First-principles data

Calculations on RbEuCr₂O₈ (C2/m) with DFT (r2SCAN) yield a calculated electronic band gap of 0.7 eV.
Calculations on La₇Ni₃ (P6₃mc) with DFT (r2SCAN) yield a NN La–Ni separation of 2.82 Å.
Calculations on Ni₂CuZn (P4/mmm) with DFT (r2SCAN) yield a NN Ni–Cu separation of 2.49 Å and a NN Ni–Zn separation of 2.49 Å.
With r2SCAN+rVV10, we obtain for K₃AlAs₂ (P1̄) an average QTAIM charge of K of 0.75 e, an average QTAIM charge of Al of 1.87 e and an average QTAIM charge of As of -2.06 e.
With DFT (r2SCAN), we obtain for Rh₂Cm₂O₇ (Fd3̄m) a 4d-projected electron count per Rh site in the occupied bands of 7.0, a band center ε_4d − E_F of occupied Rh states of -3.02 eV, a Cm 6d orbital occupancy per atom of 1.1, a Cm 6d band centre vs. E_F (occupied states) of -4.26 eV, a Cm 5f orbital occupancy per atom of 7.1 and a Cm 5f band centre vs. E_F (occupied states) of -1.62 eV.
Calculations on Ag₃Au₁₂In (P6̄m2) with DFT (r2SCAN) yield a Re ε_r at 633 nm wavelength of -16 and a dielectric loss factor ε″ at 633 nm wavelength of 5.5.
With DFT (r2SCAN), we obtain for Rh4Pt3Cu (C2/m) a spectral reflectance R(λ) at 450 nm of 73 %, a spectral reflectance R(λ) at 550 nm of 77 %, a spectral reflectance R(λ) at 633 nm of 79 % and a spectral reflectance R(λ) at 650 nm of 79 %.
Calculations on K3VO2(SO4)2 (P21) with DFT (r2SCAN) yield an enthalpy of formation of -2.1 eV/atom.
With DFT (r2SCAN), we obtain for Ca2RhIr3Sb4 (P-4m2) a plasma frequency of 3.67 eV, a r.m.s. Fermi speed of 5.20 ×10⁵ m/s, an interconnect figure of merit ρλ of 19.8 ×10⁻¹⁶ Ω m², a lowest plasma frequency ω_p of 1.64 eV, a maximum Drude plasma frequency of 4.35 eV and a ρλ along the most favorable axis of 14.1 ×10⁻¹⁶ Ω m².
With DFT (r2SCAN), we obtain for Ta4InAlC2 (P-6m2) a spectral reflectance R(λ) at 450 nm of 44 %, a spectral reflectance R(λ) at 550 nm of 41 %, a spectral reflectance R(λ) at 633 nm of 47 % and a spectral reflectance R(λ) at 650 nm of 49 %.
Calculations on C₁₄H₉Cl₂NO (P2₁) with r2SCAN+rVV10 yield an enthalpy of formation of -0.1 eV/atom.
Calculations on IrCuGa (P6̄m2) with DFT (r2SCAN) yield a NN Cu–Ga separation of 2.35 Å and a NN Ir–Cu separation of 2.73 Å.
With DFT (r2SCAN), we obtain for Mg₉AgIn₂ (P4/mmm) a NN Mg–Ag separation of 3.04 Å, a Mg–Mg nearest-neighbor distance of 3.04 Å and a NN Mg–In separation of 3.12 Å.
Calculations on BaCo2Ga9 (P6/mmm) with DFT (r2SCAN) (remark: metallic, and in good metals electrons carry most of the heat) yield a B/G of 1.50, a longitudinal sound velocity v_L of 4.82 km/s, a transverse acoustic velocity of 2.87 km/s, an average sound velocity of 3.17 km/s, a Debye temperature (Θ_D) of 364 K and a κ_ph,min of 0.87 W m⁻¹ K⁻¹.
With DFT (r2SCAN), we obtain for Mg₃Ag (Pmmn) a volume of 20 A^3/atom.
Calculations on SrPdAgIn (R3m) with DFT (r2SCAN) yield an unscreened Drude ħω_p of 5.85 eV, a lowest of the three principal unscreened plasma energies of 3.59 eV, a lowest plasmon energy of 8.65 eV, a plasmonic figure of merit −ε′/ε″ at 633 nm of 1.9, a solar absorptance α_s (opaque) of 31 % and a T_vis of a 10 nm film of 63 %.
Calculations on SrZnC (C2/m) with DFT (r2SCAN) yield a volume of 22 A^3/atom.
With DFT (r2SCAN), we obtain for Sc₃Rh₂Ga₉ (Immm) a spectral reflectance R(λ) at 450 nm of 52 %, a spectral reflectance R(λ) at 550 nm of 57 %, a spectral reflectance R(λ) at 633 nm of 56 % and a spectral reflectance R(λ) at 650 nm of 55 %.
With DFT (r2SCAN), we obtain for YPd₆In (P4/mmm) a wavelength at the reflectance minimum of 730 nm and a reflectance at the dip of 52 %.
Calculations on BaPtCd₂ (Cmcm) with DFT (r2SCAN) yield a G-modulus of 21.3 GPa, an elastic modulus (E) of 55.0 GPa, a Poisson's ratio σ of 0.29, a calculated density of 8.85 g/cm³, a modulus of hydrostatic compression of 42.1 GPa and an A^U of 0.89.
Calculations on YFe₄Ga (F4̄3m) with DFT (r2SCAN) yield a 4p-projected electron count per Ga site in the occupied bands of 2.6 and a band center ε_4p − E_F of occupied Ga states of -2.99 eV.
Calculations on Sr₂Cu₂Sn₃ (Cmcm) with DFT (r2SCAN) yield a Cu–Cu nearest-neighbor distance of 2.54 Å, a NN Cu–Sn separation of 2.66 Å, a NN Sr–Cu separation of 3.23 Å and a NN Sr–Sn separation of 3.28 Å.
With DFT (r2SCAN), we obtain for Ca₂Rh₄ZnGe₃ (P4̄m2) an unscreened Drude ħω_p of 3.96 eV, a lowest of the three principal unscreened plasma energies of 3.33 eV, a lowest plasmon energy of 14.01 eV, a plasmonic figure of merit −ε′/ε″ at 633 nm of 0.31, a solar absorptance α_s (opaque) of 39 % and a T_vis of a 10 nm film of 28 %.
With DFT (r2SCAN), we obtain for Ti₂MnCoIr₂Al₂ (P4̄m2) an enthalpy of formation of -0.8 eV/atom.